DFT results

Compound & Symmetry & Case & Method & Remark & ΔE_sub [eV] \\
\hline
Ca3Au4Sn & R-3m, no. 166 & indium substituting for gold (14-fold site), substituted fraction x = 1/16 & PBEsol & - & 0.62 \\
monoclinic NiWO4 & - & yttrium substituting for tungsten, substituted fraction x = 1/4 & PBEsol & not the ground state & -0.23 \\
TiS2 & I41/amd & Ga substituting for Ti, 1 in 8 & LDA & - & 3.71 \\
CaYNi2As2 & P63/mmc & Zn substituting for Ni, 1 in 12 & HSE06 & - & 0.33 \\
Ag3TeSe3Br & R3m, no. 160 & arsenic substituting for selenium, substituted fraction x = 1/12 & vdW-DF-C09 & doubtful: it includes the strain energy of another functional's geometry & 0.86 \\
MnFeAs & F-43m, no. 216 & zinc substituting for manganese, substituted fraction x = 1/8 & optB86b-vdW & doubtful: it includes the strain energy of another functional's geometry & 1.16 \\
Ti2Ni & Fd-3m & Mg substituting for Ti (14-fold site), 1 in 16 & r²SCAN & - & 0.21 \\
Ta2WMoS8 & P3m1, no. 156 & vanadium substituting for tantalum (site 1 of 2), substituted fraction x = 1/6 & SevenNet-l3i5 (machine-learned potential) & doubtful: it includes the strain energy of another functional's geometry & 0.52 \\